Computed values

| Formula | Space group | Case | Functional | Remark | E_surf [J/m^2] |
|---|---|---|---|---|---|
| Zr4N3 | I4/mmm | (100) facet, 9.1 Å slab | hybrid DFT (HSE06) | doubtful: it includes the strain energy of another functional's geometry | 1.60 |